First-principles data

According to WC, a film, in (0001) orientation, of Lu₂O₃ (thickness ~12 Å, S replacing the outermost O atoms) has an electron affinity χ of 4.98 eV.